Simulation summary

- 4H-carborundum, N(C)-Ti(Si) associate: HSE06 transition level above valence band (+1/0) 2.20 eV, transition level below conduction band (+1/0) 0.94 eV
- stibioclaudetite (SbAsO3), arsenic-site vanadium: r²SCAN+rVV10 with HSE06 band edges transition level above valence band (+2/+1) 1.27 eV, transition level below conduction band (+2/+1) 3.23 eV, transition level above valence band (+1/0) 1.99 eV, transition level below conduction band (+1/0) 2.51 eV, transition level above valence band (0/-1) 3.34 eV, transition level below conduction band (0/-1) 1.16 eV
- cubic Sc2O3 in Ia-3, N on O's site: PBE0 transition level above valence band (+4/+2) 1.68 eV, transition level above valence band (+2/0) 2.25 eV, transition level above valence band (0/-1) 2.58 eV
- rock-salt strontium monosulfide in Fm-3m, Li(Sr): r²SCAN+rVV10 with HSE06 band edges transition level above valence band (0/-1) 0.63 eV, transition level below conduction band (0/-1) 2.81 eV
- LaGaTe2 in P2_1/m, O(Te), 2e (0.7, 0.25, 0.42): HSE06 (remark: further charges may be stable) transition level above valence band (+2/0) 0.05 eV, transition level below conduction band (+2/0) 1.47 eV, transition level above valence band (0/-2) 1.28 eV, transition level below conduction band (0/-2) 0.24 eV
- m-lanthanum orthovanadate, F(O), 4e (0.39, 0.22, 0.12): r²SCAN with HSE06 band edges (remark: further charges may be stable) transition level above valence band (+1/0) 3.59 eV, transition level below conduction band (+1/0) 1.56 eV
- CaGe2O5 in P-1, Fe(Ge), Wyckoff 1b, (x, y, z) = (0, 0, 0.5): r²SCAN with HSE06 band edges transition level above valence band (+1/0) 1.27 eV, transition level below conduction band (+1/0) 3.35 eV, transition level above valence band (0/-1) 2.32 eV, transition level below conduction band (0/-1) 2.30 eV
- fluorite calcium difluoride, La(Ca): HSE06 (remark: the host may rearrange around La_Ca(-1)) transition level above valence band (0/-1) 8.78 eV, transition level below conduction band (0/-1) 0.67 eV